## KBr (Pm-3m), Te substituting for Br, 1 in 16
LDA results
remark: doubtful: it includes the strain energy of another functional's geometry
substitution energy: 3.72 eV